Computed values

the reaction RuH(PF3)3* → RuH(PF3)2* + PF3* on Al/Ru-terminated RuAl(110) by rev-vdW-DF2 (remark: an earlier saddle may be higher) → Ru-P bond length in the transition state (breaking bond) 2.94 angstrom, modulus of the imaginary harmonic frequency of the transition structure on a rigid slab 46 1/cm, Bader charge on the adsorbate in the transition state (net) -0.84 e, ZPE correction to Ea,fwd 0.01 eV